At the HSE06@PBE level, the tetragonal RbCsSe (100) surface in P4/nmm (5.7 Å thick layer) shows a computed electronic band gap of 2.32 eV.